First-principles data

| compound | case | theory | remark | result |
|---|---|---|---|---|
| SiO2(101) surface in the α-cristobalite phase with a silanol number of 4.9 OH/nm² (single silanols) | etch step (*O)3Sn(OH) + HF(g) → (*O)3SnF + H2O(g) (HF replacing OH; Sn in place of the reacting Si atom), simulation cell of 1.63 nm² | r2SCAN+rVV10 | this method missed its lab check on barriers; a higher saddle may lie on the way; the saddle covers only a later part of the step; the saddle covers only part of the step | transition-state energy relative to the adsorbed products 0.09 eV |
| Si2N• center near the Si3N4/Si(001) interface | 4.1 Å into the amorphous Si3N4 from interface 2, total charge 0, reaction: N• + H2 → N-H + H | r2SCAN+rVV10 | one path at one site in one model; the H2 is bound to the site; the released atom ends up bonded, not free; a doubtful saddle; no saddle lies above both ends; a carrier stays in the bands, so the reacting atoms have another charge; not checked against measurements | reverse barrier 0.82 eV |
| otherwise H-covered Si(110) | reaction AsH2* + H* → AsH* + H2(g) (elimination from an adsorbed fragment; the group's H leaves with the other site's H) at two bonded surface atoms (Si-AsH2 and Si-H), 1.25 nm² cell | HSE06-D3(BJ)//r2SCAN+rVV10 | not checked against measurements; a spin crossing wasn't calculated; the path's product lies well above the lowest | transition-state energy relative to the adsorbed products 0.07 eV |
| clean α-Al2O3(0001) | ligand transfer O* + MoF6 → O-MoF5* + F*, which hands F to a top Al atom (originally bonded to 3 O), surface area of 1.37 nm² per cell | rev-vdW-DF2//r2SCAN+rVV10 | not checked against measurements; other bonds change too | reverse barrier 1.96 eV |
| oxygen atom at a regular site near the amorphous HfO2/amorphous In2O3 interface | 2.6 Å into the amorphous In2O3 from interface 2, total charge +1, reaction: O-H → H on another O, sought towards the channel's middle | HSE06 | one path at one site in one model; an end point may not be fully relaxed; may include a change elsewhere in the stack; the end differs between HSE06 and r2SCAN; not checked against measurements | reverse barrier 0.70 eV; reaction energy -0.61 eV |
| oxygen vacancy near the a-SiO2/a-InGaZnO4 interface (model 2) | 0.5 Å into the amorphous InGaZnO4 from interface 2, total charge +2, reaction: H in the O vacancy + H on a nearby anion → the vacancy + H2 | HSE06 | one path at one site in one model; an end point may not be fully relaxed; more than one step, with one saddle converged; the path dips below its end; not checked against measurements | reverse barrier 2.32 eV |
| oxygen atom at a regular site near the amorphous Al2O3/amorphous InGaZnO4 interface | 3.8 Å into the amorphous InGaZnO4 from interface 1, total charge +1, reaction: O-H → H on another O, sought towards the channel's middle | HSE06 | one path at one site in one model; not checked against measurements | reverse barrier 1.16 eV |
| Si dangling bond back-bonded to two Si and one O near the SiO2/Si(001) interface | 1.2 Å into the Si from interface 1, total charge 0, reaction: Si-H + H2O → Si-OH + H2 | HISS | one path at one site in one model; the products have a lower arrangement; not checked against measurements | reverse barrier 1.31 eV; reaction energy 0.17 eV |